Calculated properties

At the HSE06 hybrid DFT level, a S substitutional on N in hexagonal AlSc3N2 [P63/mmc, no. 194] (1 of 16 replaced) shows a substitution energy of 1.33 eV.